First-principles data

HISS gives a (100)-oriented film of Ta₂Zr₃C₅ (parent-cubic {211} orientation, thickness of about 14 Å, with replacement of the outermost tantalum by molybdenum) a density of states N(E) averaged over approximately E_F ± 0.2 eV of 0.241 states/eV per atom.
BLYP gives Zn₂AuLa in Cmcm a density of states N(E) averaged over approximately E_F ± 0.2 eV of 0.643 states/eV per atom.
PBEsol gives a (10-10) film of Zr6PdSe2 (about 13 Å thick (on the ordered crystal's own axes), with Sn for the outermost Zr) a density of states N(E) averaged over approximately E_F ± 0.2 eV of 0.604 states/eV per atom.
HSE12s predicts that CeAl2Ge2 in P-3m1 has a density of states N(E) averaged over approximately E_F ± 0.2 eV of 0.779 states/eV per atom, a spin polarization ratio near the Fermi energy of 69.50 % and a largest local magnetic moment (spin contribution) of 1.009 Bohr magnetons.
TM predicts that the (010) surface of InPtSr in Pnma (4.5 Å thick) (remark: doubtful) has a density of states N(E) averaged over approximately E_F ± 0.2 eV of 0.410 states/eV per atom.
r²SCAN+D3(BJ) predicts that the (001) surface of V₅Se₂S₂ in C2/m (6.4 Å thick) (remark: doubtful) has a density of states N(E) averaged over approximately E_F ± 0.2 eV of 0.453 states/eV per atom, a spin polarization ratio near the Fermi energy of 58.71 % and a largest local magnetic moment (spin contribution) of 1.748 Bohr magnetons.
r²SCAN+SOC gives the (101) surface of Ga₂V₆C in I4/mmm (8.8 Å thick) a density of states N(E) averaged over approximately E_F ± 0.2 eV of 0.754 states/eV per atom.
HSE06 predicts that the (100) surface of In₂Te in Cmcm (6.5 Å thick) has a density of states N(E) averaged over approximately E_F ± 0.2 eV of 0.295 states/eV per atom.